Simulation summary

Compound; Symmetry; Case; Method; Result
CdS2Se2Zn3; Pm; neutral S_Cd, 32-atom cell, μi = μi(pure element); HSE; formation energy 3.83 eV
ZnAl; P4/nmm; (100) surface, 9.8 Å film; HISS; calculated E_gap 0.00 eV